[r2SCAN+rVV10] cubic Mg2Ge3O8 [P4332]: bulk modulus K = 152 GPa
[r2SCAN] RhSbTe [P213]: average volume per atom = 22.3 Å³ per atom
[Boltzmann equation in r2SCAN+U] CuTiO3 [P-1]: relative contribution of phonon coherences to the lattice thermal conductivity at 300 K (BTE, r2SCAN+U) = 6.55 %, mean relative phonon linewidth at 300 K (BTE, r2SCAN+U) = 2.55 %
[r2SCAN+rVV10] Sb3Se4 [R-3m], (0001) surface: γ_surf = 0.16 J/m2